a-InGaZnO (In:Ga:Zn = 1:1:2), O atom (neighbours Ga at 1.94 Å (which has 4 O), Zn at 1.94 Å (4 O), Zn at 2.03 Å (4 O); 2.32 Å from the defect) at interstitial H (charge 0; as H on metal; nearest metals Zn at 1.8 Å, Zn at 1.8 Å, Ga at 2.5 Å, Zn at 2.9 Å and Zn at 3.0 Å) by LAK on r²SCAN geometries (remark: a learned potential made the glass; the structure isn't a minimum in HSE06; this form is never the stable one in HSE06) -> Ns↑ − Ns↓ in the atom's PAW sphere 0.005 electrons, spin-up minus spin-down p occupancy of the atom's PAW sphere 0.142 electrons
amorphous InGaZnO4, In atom (neighbours O at 2.10, 2.10, 2.16, 2.17, 2.21 and 2.45 Å; nearest metal Ga at 3.06 Å; 5.3 Å from the defect) at an O vacancy holding one H (charge 0; as H on metal; the missing O was bonded to 2 In, 1 Ga and 1 Zn; nearest metals In at 1.9 Å, In at 2.1 Å, Zn at 2.2 Å, Ga at 3.3 Å and Ga at 3.4 Å) by HSE06 on r²SCAN geometries (remark: a learned potential made the glass; it may ionize in a larger cell; this form is never the stable one in HSE06) -> Ns↑ − Ns↓ in the atom's PAW sphere 0.004 electrons, spin-up minus spin-down p occupancy of the atom's PAW sphere 0.001 electrons, d spin density integrated over the atom's PAW sphere 0.000 electrons
a-GaZnO (Ga:Zn = 1:5), Zn atom (neighbours O at 1.90, 1.93, 2.01 and 2.11 Å; nearest metal Zn at 2.87 Å; 5.01 Å from the defect) at an O vacancy (charge +1; the missing O was bonded to 1 Ga and 3 Zn; nearest metals Ga at 1.8 Å, Zn at 2.3 Å, Zn at 2.3 Å, Zn at 2.4 Å and Zn at 3.5 Å) by HSE06 on r²SCAN geometries (remark: a learned potential made the glass; this form is never the stable one in HSE06) -> Ns↑ − Ns↓ in the atom's PAW sphere 0.003 electrons, spin-up minus spin-down p occupancy of the atom's PAW sphere 0.003 electrons, d spin density integrated over the atom's PAW sphere 0.001 electrons
amorphous Ga2O3, Ga atom (neighbours O at 1.84, 1.84, 1.85 and 1.85 Å; nearest metal Ga at 3.00 Å; 4.59 Å from the defect) at an O vacancy (charge +1; the missing O was bonded to 3 Ga; nearest metals Ga at 1.7 Å, Ga at 1.8 Å, Ga at 2.1 Å, Ga at 3.1 Å and Ga at 3.1 Å) by r2SCAN (remark: a learned potential made the glass; this form is never the stable one in HSE06) -> Ns↑ − Ns↓ in the atom's PAW sphere 0.007 electrons, spin-up minus spin-down p occupancy of the atom's PAW sphere 0.004 electrons, d spin density integrated over the atom's PAW sphere 0.001 electrons
a-InGaZnO (In:Ga:Zn = 3:1:2), In atom (neighbours O at 2.09, 2.09, 2.10 and 2.19 Å; nearest metal In at 2.98 Å; 2.17 Å from the defect) at an O vacancy (charge +1; the missing O was bonded to 3 In and 1 Ga; nearest metals In at 2.0 Å, In at 2.2 Å, In at 2.3 Å, Ga at 2.9 Å and Zn at 3.2 Å) by LAK on r²SCAN geometries (remark: a learned potential made the glass; this form is never the stable one in HSE06) -> Ns↑ − Ns↓ in the atom's PAW sphere 0.034 electrons, spin-up minus spin-down p occupancy of the atom's PAW sphere 0.046 electrons, d spin density integrated over the atom's PAW sphere 0.013 electrons
a-InGaZnO (In:Ga:Zn = 5:1:3), In atom (neighbours O at 2.14, 2.18, 2.18, 2.20 and 2.20 Å; nearest metal In at 3.26 Å; 4.83 Å from the defect) at an O vacancy (charge +1; the missing O was bonded to 2 In, 1 Ga and 1 Zn; nearest metals Ga at 2.1 Å, In at 2.2 Å, In at 2.5 Å, Zn at 2.5 Å and In at 3.5 Å) by LAK on r²SCAN geometries (remark: a learned potential made the glass; the structure isn't a minimum in HSE06; it may ionize in a larger cell; this form is never the stable one in HSE06) -> Ns↑ − Ns↓ in the atom's PAW sphere 0.004 electrons, spin-up minus spin-down p occupancy of the atom's PAW sphere 0.001 electrons, d spin density integrated over the atom's PAW sphere 0.000 electrons
a-InZnO (In:Zn = 1:3), Zn atom (neighbours O at 1.90, 1.99 and 2.05 Å; nearest metal Zn at 2.66 Å; 2.17 Å from the defect) with the most spin in its sphere at an O vacancy (charge +1; the missing O was bonded to 1 In and 3 Zn; nearest metals Zn at 2.0 Å, Zn at 2.2 Å, In at 2.4 Å, Zn at 2.8 Å and Zn at 3.4 Å) by HSE06 on r²SCAN geometries (remark: a learned potential made the glass; it may ionize in a larger cell; this form is never the stable one in HSE06) -> Ns↑ − Ns↓ in the atom's PAW sphere 0.072 electrons, spin-up minus spin-down p occupancy of the atom's PAW sphere 0.055 electrons, d spin density integrated over the atom's PAW sphere -0.003 electrons
a-GaZnO (Ga:Zn = 2:1), Ga atom (neighbours O at 1.80, 1.82, 1.88 and 2.00 Å; nearest metal Ga at 2.68 Å; 2.4 Å from the defect) at an O vacancy (charge +1; the missing O was bonded to 3 Ga; nearest metals Ga at 1.7 Å, Ga at 2.4 Å, Zn at 3.3 Å, Zn at 3.4 Å and Ga at 3.5 Å) by r2SCAN (remark: a learned potential made the glass; this form is never the stable one in HSE06) -> Ns↑ − Ns↓ in the atom's PAW sphere 0.003 electrons, spin-up minus spin-down p occupancy of the atom's PAW sphere 0.010 electrons, d spin density integrated over the atom's PAW sphere 0.009 electrons